{"compound": "amorphous SiO2 with 4.1 OH per nm²", "system": "band of the Hf-N stretch of N bonded to two C and Hf (mixed with the rock of CH3 bonded to N; the higher in wavenumber of 2 such; one mode per cell) at the reacting site before the step O-H* + O-Hf(C5H5)(NMe2)2* → (O)2Hf(C5H5)(NMe2)* + HNMe2 (earlier: HfCp(NMe2)3 binds at O-H and loses NMe2 as HNMe2), 1.5 nm² cell", "method": "r2SCAN+rVV10", "remark": "not checked against measurements; one small patch, and a learned potential made the glass", "IIR per cell (E ⊥ surface) [km/mol]": 2.1}
{"compound": "Ag at the Σ7 symmetric tilt GB with (321) boundary plane and [-111] rotation axis in fcc Cu", "system": "one solute per 0.96 nm² of boundary area", "method": "DFT-PBEsol", "remark": "only its sign in r2SCAN was checked against measurements", "Rice-Wang embrittlement energy per solute atom, signed negative for embrittlers and positive for cohesion enhancers, solute not redistributed after cleavage [eV]": 0.00}